Calculations on Cd₂Zn₂S₃Se in P3m1, no. 156 with PBEsol yield a computed E_gap of 0.66 eV.

Calculations on MoB₄ in Immm, no. 71 (under biaxial strain of +2% in the (001) plane) with r2SCAN yield an electronic density of states near the Fermi level (within about 0.2 eV) of 0.088 states/eV per atom.

Calculations on GaInPSb in R3m, no. 160 (uniaxial ε_[0001] = +1.6%, ε⊥ = 0) with PET-MAD-S 1.6 (machine-learned potential) yield a lowest zone-center optical phonon frequency (negative if imaginary) of 53.58 cm⁻¹.

With Tersoff (force field), we obtain for Ge3Si in P-4m2 (+1% uniaxial strain along [001]) a mean atomic volume of 22.0 Å³/atom.

Calculations on Zn₃SeTe₂ in P3̄m1, no. 164 with PBE yield an electronic density of states near the Fermi level (within about 0.2 eV) of 0.393 states/eV per atom.

Calculations on AuAg₂I₃ in Cmcm, no. 63 with PBEsol yield a D_calc of 7.888 g cm⁻³, a mean NN distance of 2.824 angstrom, a unit-cell edge length a of 4.562 angstrom, a lattice parameter b of 23.22 angstrom, a lattice parameter c of 6.308 angstrom and an average distance from the I site to its first coordination shell of 2.923 angstrom.

With LDA, we obtain for BaPb₃ in R3̄m, no. 166 (+2% uniaxial strain parallel to [0001]) an electronic density of states near the Fermi level (within about 0.4 eV) of 0.481 states/eV per atom, a strain energy per atom of 2.423 meV per atom and a uniaxial normal stress (compression negative) of 1.248 GPa.

With LDA, we obtain for Fe2PtNi in Pmmm an electronic density of states near the Fermi level (within about 0.2 eV) of 0.794 states/eV per atom, a Fermi-surface average of vF of 3.256 10⁵ m/s, a spin polarization near EF of -15.74 % and a maximum atom-resolved spin moment of 2.534 μ_B.